Calculated properties

- Ca2 Cl1 F3 (R3m, No. 160): GGA-PBE bulk modulus K 44 GPa
- MgCdZnO3 (Cm): SevenNet-l3i5+D3(BJ) (machine-learned potential) bulk modulus K 116 GPa
- Ge4 Pb3 Si4 Sn1 (P1, No. 1): PET-MAD-S 1.6 (machine-learned potential) bulk modulus K 55 GPa
- YSc2N3 (Immm): SevenNet-0 (machine-learned potential) bulk modulus K 199 GPa
- Co1 Ge1 Ir1 Si1 (P2₁, No. 4): MACE-MPA-0 (machine-learned potential) bulk modulus K 216 GPa
- Al1 N6 Sc5 (C2/m, No. 12): GGA-PBE bulk modulus K 203 GPa
- Al4 Cu3 (C2/m, No. 12): EAM (force field) (remark: doubtful: it relaxed to a cell whose proportions differ from the given one's by over 8%) bulk modulus K 158 GPa
- Ga8 N7 P1 (Fm3̄m, No. 225): MACE-MPA-0 (machine-learned potential) bulk modulus K 176 GPa
- W3CrMo2N6 (R3): PET-OMat-S (machine-learned potential) bulk modulus K 334 GPa
- Al1 In1 N6 Sc4 (Pm, No. 6): GGA-PBEsol bulk modulus K 211 GPa
- ZrTaWMoAl12 (Pmm2): EAM (force field) bulk modulus K 91 GPa
- ordered Zn₀.₇₅Cd₀.₂₅O (P4̄3m, No. 215): GGA-PBE bulk modulus K 119 GPa